Simulation summary

compound  symmetry  theory  result  expt.
AgF3  R-3c  r²SCANh  calculated band gap 1.96 eV  -
orthorhombic BaCo2O4  No. 40  r²SCAN+U  volume 15.4 Å³ per atom  -
BeCO3  P4122  HSE06  calculated least direct gap 8.24 eV  -
orthorhombic Y2Ni2Ge  No. 71  r2SCAN  shear modulus 39 GPa; Young's modulus 104 GPa  -
monoclinic MnFeIn2O6  No. 7  r²SCAN+U  largest atomic moment 3.95 μB; magnetisation 0.41 T; lead of parallel spins over the best other order -61 meV per magnetic atom  -
tetragonal CsPb2IBr4  No. 140  r²SCAN+rVV10  density 5.80 g/cm³; energy above competing phases 35 meV/atom; cohesive energy 3.04 eV/atom  -
Cs2NiHgH6  Fm-3m  r²SCAN+rVV10  density 5.30 g/cm³; energy above competing phases 10 meV/atom; cohesive energy 2.37 eV/atom  -
orthorhombic Sr2Au2ZnAs  No. 51  r2SCAN  volume 24.6 Å³ per atom  -
triclinic Lu2AuO2I3  No. 2  HSE06  calculated least direct gap 3.39 eV  -
cubic Cs2Se  No. 225  r2SCAN  density 3.80 g/cm³; energy above competing phases -173 meV/atom; cohesive energy 2.58 eV/atom  Cs2Se (phase not stated): density = 4.39 g/cm³ (pycnometric), cohesive energy = 2.85 eV per atom (heats of formation)
KNi2In9  P6/mmm  r2SCAN  calculated band gap 0.00 eV  -
trigonal Cs2LiGaF6  No. 164  HSE06  calculated least direct gap 8.62 eV; density 4.30 g/cm³; energy above competing phases -2 meV/atom  -